Formula  Space group  System  Theory  Remark  Result
decomposition of the NH adsorbate to H and N adatoms on silicon-terminated tetragonal WSi2(112)  -  -  rev-vdW-DF2  not checked against measurements  reaction energy at infinite separation of the adsorbed species -0.13 eV
SiI4 on an otherwise clean Rh(111) surface  -  coverage 1.01 per nm², reacted: split into SiI (on Rh) and 3 × I (on Rh), 3 I-Si bonds opened  r2SCAN+rVV10  -  nonlocal dispersion contribution to the adsorption energy -1.18 eV
ordered Si0.5Ge0.5  F-43m, #216  PKA on the Si sublattice, bonded to 4 Ge, 144-atom cell at 0 K, kicked along [0.27 -0.77 1], 48° from pointing at a bonded neighbour, on a line that passes 1.0 Å from the Si atom 3.8 Å ahead  r2SCAN molecular dynamics  not checked against measurements; from the kinematics of one head-on collision with a free atom  minimum hydrogen ion kinetic energy to reach the recoil threshold for any stable defect 85.2 eV; minimum helium ion kinetic energy to reach the recoil threshold for any stable defect 26.1 eV; minimum boron ion kinetic energy to reach the recoil threshold for any stable defect 14.2 eV; minimum fluorine ion kinetic energy to reach the recoil threshold for any stable defect 11.8 eV; minimum argon ion kinetic energy to reach the recoil threshold for any stable defect 11.8 eV; minimum arsenic ion kinetic energy to reach the recoil threshold for any stable defect 14.4 eV
tetragonal (P42/nmc) Hf0.5Zr0.5O2 with Lu on 3.12% of the cation sites and Ta on 3.12% of the cation sites  -  stress-free, one quasi-random Hf15Zr15LuTaO64 cell  DFT-HSE06  not checked against measurements  one third of the trace of the optical dielectric tensor 4.59
zinc telluride  -  P_Te defect  r2SCAN+rVV10 with HSE06 band edges  this method missed its lab check  highest stable charge state 0.00 e; minimum stable charge state -1 e
a-Si3N4 surface bearing 4.3 NH2 groups and 4.3 NH groups per nm²  -  reaction C2H3O2* + H2 → AcOH + H* at a full inhibitor layer of acetic acid (bound by AcOH + NH2* → C2H3O2* + NH3; 4.3 per nm²), 1.16 nm² cell  r2SCAN+rVV10  this method missed its lab check on layers' densities and losses; its edge-sharing tetrahedra may be unusually reactive; one patch of a glass that a learned potential made; the slab has a lower form  transition-state energy relative to the adsorbed state 1.99 eV; apparent activation energy relative to the separated reactants 1.90 eV; reaction energy before product desorption, relative to the separated reactants 0.36 eV; net reaction energy with reactants and products at infinite separation 1.10 eV; desorption energy of the gaseous by-product 0.75 eV
sinoite (disilicon dinitride oxide)  -  As_i defect, in the lowest form on its migration path  DD-r2SCAN  a rival form or path lies close; not checked against measurements  minimum principal component of the elastic dipole tensor, charge state -1, Fermi level at the valence band maximum (positive for expansion) 2.9 eV; P_2 (principal elastic dipole components ordered P_1 ≤ P_2 ≤ P_3, positive = expansive), q = -1, E_F = E_VBM 5.9 eV; largest eigenvalue of the defect force-dipole tensor at charge -1, with the Fermi level at the valence band edge (positive when the defect expands the lattice) 29.3 eV
water molecule taken up intact or as two OH groups by an amorphous oxide of indium, gallium and zinc in the atomic ratio 2:1:2  -  mean over sites beside voids  HISS  a learned potential made the glass; not checked against measurements, and a related check on crystals missed  relative energy of the two-OH form (intact molecule taken as zero) -0.21 eV
gaseous Mn(OH)2  -  name: dihydroxomanganese  ωB97M-V without VV10//ωB97X-D3(BJ)  -  total dipole moment 1.53 D
RuAl  Pm-3m  free-standing 0.43 nm thick (111) film, 5 atomic layers, both faces Al-terminated  RPBE on rescaled r2SCAN geometries  functionals differ widely on its moments  g(E_F), electronic density of states per atom at the Fermi level 0.940 states/(eV atom)
aqueous complexation reaction [Au(NH3)3(H2O)]3+ + NH3 = [Au(NH3)4]3+ + H2O  -  -  ωB97M-V/SMD//B3LYP-D4 with 12 explicit outer waters plus a DLPNO-CCSD(T) correction found without them  the same calculation in ωB97M-V/SMD missed its lab check; the method's mean absolute error on like measurements is 2.3 log units  log₁₀ K_bind (25 °C) 10.7
Ru (0001), bare  -  reaction [CH3S]* + HfCp(NMe2)3 → NMe2* + [CH3S]Hf(C5H5)(NMe2)2 (HfCp(NMe2)3 = (cyclopentadienyl)tris(dimethylamido)hafnium) at a full inhibitor layer of methanethiol (bound by MeSH → CH3S* + ½ H2; 6.3 per nm²), less one molecule per cell,, 1.57 nm² cell, gas at 10 Pa  transition-state theory on rev-vdW-DF2//r2SCAN+rVV10  not checked against measurements; an unconfirmed saddle; with estimated vibrations  log10 of the first-order rate constant for reaction of the adsorbed species, in s⁻¹, at 250 °C -12.8